compound	method	shear modulus [GPa]	Young's modulus [GPa]	Poisson ratio	density [g/cm³]	hydrostatic bulk modulus [GPa]	universal anisotropy index
L21 AlMnCo2	r2SCAN meta-GGA	118	296	0.25	7.31	198	1.0